DFT results

| formula | symmetry | method | remark | excess enthalpy over a mechanical mixture of C2/m Ge2SnF8 and C2/m Ge2SnCl8 [meV/atom] |
|---|---|---|---|---|
| Ge2SnClF7 | Cm | MACE-MPA-0 (machine-learned potential) | doubtful: it includes the strain energy of another functional's geometry | -9.785 |
| Ge2SnCl7F | Cm | MACE-MPA-0 (machine-learned potential) | doubtful: it includes the strain energy of another functional's geometry | -7.204 |